Simulation summary

When V_O with 2 added H near the a-HfO$_{2}$/a-InGaZn$_{4}$O$_{7}$ interface (1.8 angstroms inside the InGaZn$_{4}$O$_{7}$ (amorphous) from interface 1) is calculated with DFT-r2SCAN (remark: one site in one model; one charge is only metastable; the glass itself may hold the carrier; its depth differs with its charge; the same calculation in HSE06 missed its lab check), the transition level above valence band of amorphous InGaZn4O7 (+2/0) is 2.27 eV.

When an O vacancy with added 2 H near the interface of amorphous Al2O3 on amorphous InGaZn4O7 (1.0 Å into the amorphous InGaZn4O7 from interface 1) is calculated with TASK (remark: one site in one model; the glass itself may hold the carrier; the passivant doesn't stay bonded at the defect; the same calculation in HSE06 missed its lab check), the transition level above valence band of amorphous InGaZn4O7 (+4/+2) is 1.38 eV.